Computed values

Calculations on bromine-site selenium in Sc2S2BrI (#25) (substitution level 1/4) with LDA yield a total magnetization of the cell of 0.991 μB and a maximum local spin moment of 0.694 μB.

Calculations on bismuth-site germanium in KP2BiSe6 (#4) (substitution level 1/4) with r2SCAN+rVV10 yield a total magnetization of the cell of 1 μB and a maximum local spin moment of 0.181 μB.